First-principles data

Task: estimate the r²SCAN+rVV10 result for the reaction AlMe3 → AlC2H6* + CH3* (AlMe3 = trimethylaluminium) on amorphous SiO2 surface bearing 4.1 OH groups per nm² (simulation cell cross-section 1.45 nm²) (remark: this method missed its lab check on barriers; one patch of a glass that a learned potential made; the slab has a lower form).
Answer: transition-state energy relative to the adsorbed state 2.69 eV and apparent activation energy relative to the separated reactants 1.54 eV

Q: What does HSE06-D3(BJ)//r²SCAN+rVV10 with a ωB97M-V cluster correction give for the etch step (*Si)2(*SiCl)Si• + NF3(g) → (*Si)2(*SiCl)SiF + NF2(g) (the dangling bond taking F from NF3) on Si(100)-(2×1), with one Cl on each dimer atom (1.18 nm² cell) (remark: r2SCAN+rVV10 missed its lab check on barriers; semilocal DFT tends to lower or remove radicals' barriers)?
A: The ΔE‡ relative to the adsorbed reactants is 0.35 eV, the ETS (relative to separated reactants) is 0.23 eV, the ΔE‡_rev (adsorbed products → TS) is 3.59 eV and the overall activation barrier including desorption (largest uphill energy difference from any state to a later one) is 0.35 eV.